{"compound": "beta-Si3N4", "space_group": "P63/m", "system": "O on N's site, 2c (on the threefold axis) N site, charge +1", "method": "DFT-HSE06", "O-Si bond length (3 nearest Si atoms) [angstrom]": 1.80, "force constant k of the O–Si stretch (3 nearest Si atoms) [eV/Å²]": 5.1}
{"compound": "the gas-phase abstraction MoF5 + H → MoF4 + HF", "method": "CCSD(T)//ωB97X-D3(BJ)", "remark": "the same calculation in ωB97M-V missed its lab check on activation energies; its basis overbinds saddles with such heavy atoms, so the barrier is probably too low", "enthalpy barrier at 298 K with respect to the free reactants on the triplet potential energy surface [kJ mol⁻¹]": 38.3}
{"compound": "BOC(CH3)(CHC(CH3)(O)) adsorbate on Ir(211)", "method": "RPBE//rev-vdW-DF2", "remark": "the same calculation in rev-vdW-DF2 missed its lab check", "ΔEf [BH3(g)/H2O(g)/CH4(g)/H2(g) reference] [eV]": 3.25}
{"compound": "an adlayer of NO on Mo(110)", "system": "1.12 nm² cell", "method": "rev-vdW-DF2", "remark": "lies above a mixture of thinner and denser layers in rev-vdW-DF2", "ΔE_ads per adsorbate (mean, 16.0 nm^-2, negative = exothermic) [eV]": -2.35}
{"compound": "elementary step W(CH3)2* + * → W(CH2)(CH3)* + H* on W(110)", "method": "r2SCAN+rVV10//rev-vdW-DF2", "remark": "this method puts whole depositions too far uphill", "reaction energy at infinite separation of the adsorbed species [eV]": -0.32}
{"compound": "methylated a-SiO2 (SiOCH model) with 2.8 Si-CH3 and 1.4 OH per nm²", "system": "reaction [C8H18O3P]* + Ru(tmm)(CO)3 → [C8H18O3P]Ru(tmm)(CO)2* + CO (Ru(tmm)(CO)3 = tricarbonyl(trimethylenemethane)ruthenium) at a full inhibitor layer of octylphosphonic acid (bound by OctPO3H2 + OH* → PC8H18O3* + H2O; 0.7 per nm²), 1.45 nm² cell", "method": "r2SCAN+rVV10", "remark": "not checked against measurements; one patch of a glass that a learned potential made; the separated products may be too high; the slab may have a lower form", "net reaction energy with reactants and products at infinite separation [eV]": 1.17}
{"compound": "bare amorphous HfO2", "system": "reaction Hf* + MoF6(g) → [1 Mo in Hf's place, with 2 F adsorbed]* + HfF4(g) at a top Hf atom (originally bonded to 5 O), 1.19 nm² cell", "method": "RPBE//r2SCAN+rVV10", "remark": "not checked against measurements; one patch of a glass that a learned potential made", "ΔE_conv [eV]": -3.56}
{"compound": "Ni_4 on clean GaN(10-10)", "system": "lowest form found, unreacted with the surface", "method": "r2SCAN+rVV10", "remark": "this method missed its lab check", "per-atom dissociation energy of the supported cluster into isolated adatoms [eV]": 0.83, "binding energy of one atom to the rest of the adsorbed cluster, relative to an isolated adatom (positive if bound) [eV]": 1.11, "E/atom above the bulk metal [eV]": 1.23, "Eb/n relative to isolated gas-phase atoms (positive = bound) [eV]": 3.61, "energy to split into supported clusters of 2 and 2 atoms [eV]": 0.63}